Computed values

formula & symmetry & method & remark & highest phonon wavenumber at q = 0 (without LO–TO splitting) [cm⁻¹] \\
\hline
NbRuFe$_4$ & F-43m & DFT (r2SCAN) & without LO-TO splitting & 436 \\